| compound | case | theory | remark | atoms-in-molecules (AIM) charge on Hf in the ground state [e] | Bader charge of Hf with the core hole (hole charge included) [e] |
|---|---|---|---|---|---|
| clean (001) face of HfO<sub>2</sub> in the monoclinic phase | surface Hf atom (bonded to 5 O, and to 2 Cl of the adsorbate; 0.8 Å below the adsorbate-free surface's top heavy atom) beside intact adsorbed TaCl5, coverage 0.95 per nm² | r2SCAN on r2SCAN+rVV10 geometries | the surface is metastable, as it has a lower form; at best metastable, as a reacted form is lower | 2.56 | 2.68 |